First-principles data

formula	symmetry	theory	result
SrCa₃Pd	P4/mmm	DFT (PBEsol)	mass per unit volume 2.79 g/cm3; electronic density of states at the Fermi level N(EF) 0.69 per eV per atom
Ba₂NdBiO₆	C2/m	r2SCAN meta-GGA	E_form -2.59 eV per atom
BaPtCdIn2	I4mm	r2SCAN meta-GGA	mass per unit volume 8.37 g/cm3; decomposition energy ΔEd (compound minus competing phases) 45 meV per atom; cohesive energy of the solid 3.32 eV per atom; electronic density of states at the Fermi level N(EF) 0.63 per eV per atom
Sc₄Se₄S	I4/m	r2SCAN meta-GGA	net spin moment 0.00 Bohr magnetons per atom